crystal, symmetry, case, functional, remark, result
W, Im-3m, "randomly placed F atoms on W sites, 12.0 per 100 lattice sites, atoms at rest, averaged over directions", r2SCAN + Kubo-Greenwood on PBEsol geometries, "spin-orbit coupling, which is left out, would probably raise it; the lattice partly rebuilt itself on relaxing", residual electrical resistivity 116 μΩ cm; specific residual resistivity of the defects ρ0/c 9.7 μΩ cm per % of sites
Si-Si bond cleavage in Si(SiH₃)₂(OH)-SiH₃ (a cluster model of silicon) by OH⁻ in aqueous solution, -, "associative pathway, 4 additional explicit waters, etchant concentration 1 mol/L", ωB97M-V/C-PCM//B3LYP-D4, this method missed its lab check, largest free energy barrier at 25 °C measured from the reactants or any preceding minimum 44.7 kJ mol⁻¹; lg(k/s⁻¹) per bond from Eyring theory at 25 °C and c(etchant) = 1 mol/L 5.0
single C adatom on monolayer WS₂, -, -, rev-vdW-DF2, not checked against measurements, "Ead, free-atom reference (negative for exothermic adsorption) -1.839 eV"
the reaction C2H4* → CH2CH* + H* on Al-terminated Ni2Al3(10-11), -, -, harmonic transition-state theory on RPBE//rev-vdW-DF2, -, "log10 of the forward rate coefficient in s⁻¹ at 200 °C -0.7; log10 of the forward rate coefficient in s⁻¹ at 300 °C 1.7; log10 of the forward rate coefficient in s⁻¹ at 400 °C 3.4; log10 of the reverse rate constant in s⁻¹ at 300 °C, per site at unit coverages 5.7; common logarithm of the reaction probability per molecule striking the surface from the gas at 300 °C -5.0"
reaction Ru(chd)(CO)3* + O* → Ru(CO)3* + cyclo[CH(O)CH2CH2CHCHCH]* on Ru(10-11), -, "chd: 1,3-cyclohexadiene", rev-vdW-DF2, this method puts whole depositions too far uphill; a ligand is bound by another atom than usual, ΔE_rxn (species adsorbed separately) 0.61 eV
HfC, Fm-3m, "Ir migration by the vacancy mechanism, on Hf's site, paired with a vacancy of Hf, rich limits set by the pure elements or spontaneous vacancies, ignoring other compounds", RPBE on r2SCAN geometries, the same calculation in r2SCAN missed its lab check; diffusion in real samples may be far faster, diffusion activation energy at the equilibrium vacancy concentration under Hf-rich conditions 11.30 eV; diffusion activation energy at the equilibrium vacancy concentration under C-rich conditions 10.18 eV
V_O near the amorphous-Al₂O₃/ZnO(11-20) interface, -, "2.1 Å from interface 1 in a-Al₂O₃, coordinated by 3 Al", DFT (r2SCAN), one site in one model; shallow levels aren't counted; a lower structure may be missing, stable charge state for EF from EV to EC in ZnO 2 e
InGaZnO4, P2/m, "Li on Zn's site next to Li on Zn's site, Ga and Zn ordered in rows, charge -1, spin 1/2, about Cs symmetry, nucleus: Zn with 4 O at 1.96 to 2.03 Å, 4.11 Å from the atom with the most spin, mean of 2 alike", PBEsol on HSE06 geometries, -, ⁶⁷Zn electric quadrupole coupling e²qQ/h -7.88 MHz; local spin population from Voronoi analysis 0.004 electrons
amorphous In-Zn oxide (In:Zn = 5:1), -, "H atom (neighbours Zn at 1.67 Å (which has 3 O), In at 2.18 Å (4 O); nearest O at 2.84 and 2.90 Å) at an O vacancy holding two H (charge +2; as one H on metal and a hydroxyl; the missing O was bonded to 2 In and 1 Zn; nearest metals Zn at 1.8 Å, In at 2.2 Å, In at 2.5 Å, In at 3.4 Å and In at 3.4 Å)", LAK on r2SCAN geometries, "such values missed their lab check, which had only other elements; a learned potential made the glass", nuclear quadrupole coupling constant C_Q of ²H 0.042 MHz; asymmetry parameter of the nuclear quadrupole interaction 0.58
amorphous SiO₂ surface with F at an areal density of 4.1 atoms/nm², -, "surface Si atom (bonded to 4 O, and to O of the adsorbate; 1.3 Å below the adsorbate-free surface's top heavy atom) beside intact adsorbed Hf(OMe)4, θ = 0.69 nm⁻²", r2SCAN on r2SCAN+rVV10 geometries, "one small patch, and a learned potential made the glass; the surface is metastable, as it has a lower form; at best metastable, as a reacted form is lower", "ground-state q_Bader(Si) 3.25 e; Bader charge on Si in the core-hole state, including the charge of the hole 3.44 e"
zinc blende Si₀.₅Ge₀.₅, -, "iron replacing silicon (Fe_Si), an ordered alloy, charge -2, spin 2, about Td symmetry, nucleus: Ge with 4 Si at 2.40 Å, 8.21 Å from the atom with the most spin, mean of 24 alike", r2SCAN on HSE06 geometries, -, local spin population from Voronoi analysis -0.002 electrons
bare InP(110), -, "reaction Bi (adatom) + P (top layer) → Bi (top layer) + P (adatom) (incorporation of an adatom), cell cross-section 1.47 nm² parallel to the surface", r2SCAN+rVV10, -, Bader charge of Bi as an adatom 0.11 e; Bader atomic charge of Bi in the outermost layer -0.18 e
diamond cubic elemental silicon, Fd-3m, "substitutional chlorine dopant (Cl_Si), charge 0, spin 1/2, about C1 symmetry, nucleus: Si with 3 Si at 2.30 to 2.31 Å, 4.35 Å from the atom with the most spin", PBEsol on HSE06 geometries, "may be spin-contaminated; rough, as it's sensitive to the k-mesh; the isotropic part lacks core polarization", isotropic hyperfine constant a(²⁹Si) -50.9 MHz; axial spin-dipolar term b of the ²⁹Si A-tensor (A∥ = a_iso + 2b) -11.5 MHz
Ar in the symmetric tilt Σ3(111)/[1-10] GB of fcc Cu, -, area per solute atom of 0.66 nm², DFT (r2SCAN), this method missed its lab check, solute segregation energy to the lowest-energy site from a substitutional site in bulk Cu (negative if bound) 0.05 eV
zinc-blende GaP, F-43m, interstitial Au, r2SCAN with HSE06 band edges, a lower state may be missing, maximum stable charge state 1 e; lowest stable defect charge state -1 e
alpha-gallium mononitride, -, "nitrogen-manganese pair (Nᵢ–Mn_Ga), charge -1, spin 2, about Cs symmetry, nucleus: Ga with 4 N at 1.89 to 1.96 Å, 3.21 Å from the atom with the most spin, mean of 2 alike", r2SCAN on HSE06 geometries, -, e²qQ/h for ⁶⁹Ga -13.7 MHz; local spin population from Voronoi analysis 0.008 electrons